r²SCAN with HSE06 band edges run on alpha-ZnP2O6 (C2/c), Li on Zn's site, in the growth that favours it most (remark: further charges may be stable) finished: E_form (E_F at midgap) = -0.47 eV
r²SCAN with HSE06 band edges run on Ag1 B1 Hg2 S4 (#31), Hg-on-Ag antisite defect (HgAg), Δμ at the growth limit of lowest defect ΔH_f finished: E_form (E_F at midgap) = 0.08 eV
r²SCAN with HSE06 band edges run on α-Ge3N4, Ge monovacancy (VGe), 6c site (0.09, 0.83, 0.3), in equilibrium with the host's decomposition products (remark: further charges may be stable) finished: E_form (E_F at midgap) = 6.55 eV
r²SCAN+rVV10 with HSE06 band edges run on ordered GaSb0.75As0.25 (#121), Sb-on-As antisite defect (SbAs), Δμ at the growth limit of lowest defect ΔH_f finished: E_form (E_F at midgap) = -0.03 eV